GeSiN2O (Pc), S_N center (site 1 of 4), 1 in 16
functional: DFT-r2SCAN
remark: doubtful: two programs disagree under PBEsol
substitution energy: 3.96 eV

Y5P4Sb (R-3m)
functional: BEEF-vdW
density of states N(E) averaged over approximately EF ± 0.4 eV: 0.166 states/eV per atom

Ca4AlGa3As4O4 (Cm)
functional: MACE-MPA-0+D3(BJ) (machine-learned potential)
E_form: -1.78 eV atom⁻¹

Sc5RuPd4 (110) (P4/mmm), 4.6 Å film
functional: BEEF-vdW
density of states N(E) averaged over approximately EF ± 0.2 eV: 0.735 states/eV per atom